## gas-phase reaction TaF5 → TaF4 + F
a collision-limit estimate on ωB97M(2)//PBE0-D3(BJ) with Lindemann falloff results
remark: not checked against measurements
log10 of the upper-bound first-order rate constant (s⁻¹) at 300 °C under 100 Pa of N2: -34.7

## alpha-quartz SiO2 [P3_221, trigonal], substitutional Al on the Si site next to H in an interstitial position (Al_Si–H_i), charge -1, spin 1/2, about C1 symmetry, nucleus: O with 2 Si at 1.60 to 1.63 Å, 2.41 Å from the atom with the most spin
PBEsol on HSE06 geometries results
remark: this charge is never the stable one
¹⁷O hyperfine coupling (Axx + Ayy + Azz)/3: -13.6 MHz
anisotropic ¹⁷O hyperfine coupling constant b (A∥ = a + 2b): -4.10 MHz
¹⁷O quadrupolar coupling constant CQ: -5.16 MHz
Voronoi atomic spin population ρ: 0.024 electrons

## monoclinic HfO2 [P2_1/c, monoclinic], substitutional C on the O site next to substitutional Si on the Hf site (C_O–Si_Hf), charge +1, spin 1/2, on the O site with 4 Hf at a mean 2.20 Å, about C1 symmetry, nucleus: O with 3 Hf at 2.06 to 2.14 Å, 2.7 Å from the atom with the most spin
r2SCAN on HSE06 geometries results
remark: this charge is never the stable one
¹⁷O quadrupolar coupling constant CQ: -1.13 MHz
Voronoi atomic spin population ρ: 0.026 electrons

## wurtzite Al0.75Sc0.25N with Hf on 4.17% of the cation sites and C on 4.17% of the anion sites, stress-free, one quasi-random Al34Sc12Hf2C2N46 cell
r2SCAN+rVV10 results
remark: this method missed its lab check
thickness coupling coefficient kt²: 18.9 %